DFT results

Ge3Si (P-4m2)
functional: PBEsol
VRH shear modulus G: 53.31 GPa
Young's modulus (Voigt–Reuss–Hill average): 129.2 GPa
c11: 153.7 GPa
c12: 22.46 GPa
c13: 48.51 GPa